Calculated properties

Formula  System  Theory  Remark  Mean position of the minority-spin Mo d resonance in the conduction band with respect to the valence band top [eV]  Lower band edge of the minority-spin Mo d states inside the conduction band, above E$_{V}$ [eV]  E$_{top}$ of the minority-spin Mo d conduction-band level − E$_{VBM}$ [eV]  Degree of filling of the minority-spin molybdenum d impurity level lying in the conduction band [%]  Percentage of the minority-spin Mo d level in the conduction band residing on the Mo atom [%]
α-phase Ga$_{2}$O$_{3}$ (space group R-3c) with 3.12% of the Ga atoms replaced by Mo (1.3×10²¹ cm⁻³)  periodic dopants in charge state q = 0, undoped lattice parameters from r2SCAN, w/o SOC  TASK on r²SCAN geometries  not checked against measurements  6.55  6.46  6.76  0.0  74
Mo_Zn-doped MgZnO$_{2}$ (Pmc21) at 6.25% site fraction, 1.3×10²¹ Mo/cm³  ordered alloy, periodic array of neutral dopants, at the undoped r2SCAN lattice, site symmetry 1, no spin-orbit coupling  HSE06 on r²SCAN geometries  not checked against measurements; another form is close in energy, and other methods may prefer it  6.73  6.19  7.15  0.0  63